Simulation summary

r2SCAN+rVV10 with HSE06 band edges predicts that the silicon(100) (Fd-3m)/barium molybdate (001) (I4_1/a) heterojunction has a valence band offset E_v(Si) − E_v(BaMoO4) of 4.25 eV and a conduction band offset E_c(Si) − E_c(BaMoO4) of -0.16 eV. r2SCAN+rVV10 with HSE06 band edges predicts that Pnma LaAsTe(100) on R-3c AlF3(10-11) has a valence band offset E_v(LaAsTe) − E_v(AlF3) of 9.08 eV and a conduction band offset E_c(LaAsTe) − E_c(AlF3) of -1.21 eV. r2SCAN+rVV10 with HSE06 band edges predicts that the boron nitride (110) (F-43m)/HgCdTe2(001) (P-4m2) [zincblende (100)] heterojunction has a valence band offset E_v(BN) − E_v(HgCdTe2) of -3.08 eV and a conduction band offset E_c(BN) − E_c(HgCdTe2) of 2.28 eV. r2SCAN+rVV10 with HSE06 band edges predicts that the RbLaO2(10-14) (R-3m)/CdZnTe2(100) (P-4m2) [zincblende (110)] heterojunction has a valence band offset E_v(RbLaO2) − E_v(CdZnTe2) of -0.65 eV and a conduction band offset E_c(RbLaO2) − E_c(CdZnTe2) of 2.57 eV. r2SCAN+rVV10 with HSE06 band edges gives the 4H silicon carbide (11-20)/zirconia(001) (P4_2/nmc) heterojunction a valence band offset E_v(SiC) − E_v(ZrO2) of 3.04 eV and a conduction band offset E_c(SiC) − E_c(ZrO2) of 0.49 eV. r2SCAN+rVV10 with HSE06 band edges predicts that Pca21 ZrO2(100) on Fd-3m Gd2Ti2O7(100) (remark: 4f levels left out) has a valence band offset E_v(ZrO2) − E_v(Gd2Ti2O7) of 0.92 eV and a conduction band offset E_c(ZrO2) − E_c(Gd2Ti2O7) of 1.93 eV. r2SCAN+rVV10 with HSE06 band edges gives the aluminum arsenide (110) (F-43m)/niobium pentoxide (100) (C2/c) heterojunction a valence band offset E_v(AlAs) − E_v(Nb2O5) of 2.90 eV and a conduction band offset E_c(AlAs) − E_c(Nb2O5) of 0.77 eV. r2SCAN+rVV10 with HSE06 band edges predicts that F-43m TiNiSn(110) on F-43m GaSb(110) has a valence band offset E_v(TiNiSn) − E_v(GaSb) of -0.20 eV and a conduction band offset E_c(TiNiSn) − E_c(GaSb) of -0.22 eV. r2SCAN+rVV10 with HSE06 band edges predicts that the Ho2O2Se(0001) (P-3m1)/zirconium disulfide (0001) (P-3m1) heterojunction (remark: 4f levels left out) has a valence band offset E_v(Ho2O2Se) − E_v(ZrS2) of 1.12 eV and a conduction band offset E_c(Ho2O2Se) − E_c(ZrS2) of 2.41 eV. r2SCAN+rVV10 with HSE06 band edges gives the Sr3GeO(010) (Pnma)/HZO(001) (P-1) [baddeleyite (001)] heterojunction a valence band offset E_v(Sr3GeO) − E_v(HfZrO4) of 5.09 eV and a conduction band offset E_c(Sr3GeO) − E_c(HfZrO4) of 0.38 eV. r2SCAN+rVV10 with HSE06 band edges predicts that the Cu2SiS3(010) (Cc)/Sr3GeO(100) (Pnma) heterojunction has a valence band offset E_v(Cu2SiS3) − E_v(Sr3GeO) of -1.59 eV and a conduction band offset E_c(Cu2SiS3) − E_c(Sr3GeO) of 0.26 eV. r2SCAN+rVV10 with HSE06 band edges gives the ScNiSb(110) (F-43m)/barium selenide (100) (Fm-3m) heterojunction a valence band offset E_v(ScNiSb) − E_v(BaSe) of 2.60 eV and a conduction band offset E_c(ScNiSb) − E_c(BaSe) of 0.30 eV. r2SCAN+rVV10 with HSE06 band edges gives the arsenic telluride (001) (C2/m)/terbium arsenate (100) (I4_1/amd) heterojunction (remark: 4f levels left out) a valence band offset E_v(As2Te3) − E_v(TbAsO4) of 3.82 eV and a conduction band offset E_c(As2Te3) − E_c(TbAsO4) of -1.52 eV. r2SCAN+rVV10 with HSE06 band edges predicts that I-42m Cu2HgGeS4(001) on R-3m Ba3V2O8(01-12) has a valence band offset E_v(Cu2HgGeS4) − E_v(Ba3V2O8) of 2.64 eV and a conduction band offset E_c(Cu2HgGeS4) − E_c(Ba3V2O8) of -1.62 eV. r2SCAN+rVV10 with dielectric-dependent hybrid r2SCAN band edges predicts that the cadmium sulfide (111)B (F-43m)/aluminum arsenide (111)A (F-43m) heterojunction, coincidence cell 3 (remark: not checked against measurements) has a valence band offset E_v(CdS) − E_v(AlAs) of -1.00 eV and a conduction band offset E_c(CdS) − E_c(AlAs) of -0.63 eV. r2SCAN+rVV10 with dielectric-dependent hybrid r2SCAN band edges predicts that the indium arsenide (110) (F-43m)/InGaAs2(112) (P-4m2) [zincblende (110)] heterojunction, coincidence cell 2 (remark: not checked against measurements) has a valence band offset E_v(InAs) − E_v(InGaAs2) of -0.02 eV and a conduction band offset E_c(InAs) − E_c(InGaAs2) of -0.32 eV. r2SCAN+rVV10 with HSE06 band edges gives the cadmium germanium arsenide (100) (I-42d)/beryllium selenide (100) (F-43m) heterojunction a valence band offset E_v(CdGeAs2) − E_v(BeSe) of 1.55 eV and a conduction band offset E_c(CdGeAs2) − E_c(BeSe) of -1.33 eV. r2SCAN+rVV10 with HSE06 band edges predicts that the aluminum antimonide (110) (F-43m)/Mg3NF3(100) (Pm-3m) heterojunction has a valence band offset E_v(AlSb) − E_v(Mg3NF3) of 3.09 eV and a conduction band offset E_c(AlSb) − E_c(Mg3NF3) of -0.83 eV. r2SCAN+rVV10 with HSE06 band edges predicts that the rubidium fluoride (100) (Fm-3m)/lutetium pyrosilicate (110) (C2/m) heterojunction has a valence band offset E_v(RbF) − E_v(Lu2Si2O7) of -1.84 eV and a conduction band offset E_c(RbF) − E_c(Lu2Si2O7) of -0.82 eV. r2SCAN+rVV10 with HSE06 band edges gives F-43m AlAs(110) on P-4m2 AlInP2(112) [zincblende (110)] (remark: not checked against measurements) a valence band offset E_v(AlAs) − E_v(AlInP2) of 0.14 eV and a conduction band offset E_c(AlAs) − E_c(AlInP2) of -0.06 eV. r2SCAN+rVV10 with HSE06 band edges predicts that the calcium zirconate (100) (Pnma)/lanthanum zirconate (110) (Fd-3m) heterojunction has a valence band offset E_v(CaZrO3) − E_v(La2Zr2O7) of -0.64 eV and a conduction band offset E_c(CaZrO3) − E_c(La2Zr2O7) of -0.55 eV. r2SCAN+rVV10 with HSE06 band edges gives the gallium antimonide (100) (F-43m)/zirconium disulfide (0001) (P-3m1) heterojunction a valence band offset E_v(GaSb) − E_v(ZrS2) of 1.60 eV and a conduction band offset E_c(GaSb) − E_c(ZrS2) of 0.54 eV. r2SCAN+rVV10 with HSE06 band edges predicts that the silicon(110) (Fd-3m)/copper aluminum diselenide (110) (I-42d) heterojunction (remark: not checked against measurements) has a valence band offset E_v(Si) − E_v(CuAlSe2) of 0.67 eV and a conduction band offset E_c(Si) − E_c(CuAlSe2) of -0.52 eV. HSE06 predicts that the magnesium germanium phosphide (100) (I-42d)/aluminum phosphide (100) (F-43m) heterojunction, coincidence cell 2 (remark: not checked against measurements) has a valence band offset E_v(MgGeP2) − E_v(AlP) of 0.19 eV and a conduction band offset E_c(MgGeP2) − E_c(AlP) of 0.01 eV.